DFT results

## LiCaP in P4/nmm
the study of doping limits (r²SCAN, against HSE06's band edges) results
p-type doping limit above the valence-band top: -0.53 eV
n-type doping limit below the conduction-band bottom: -0.45 eV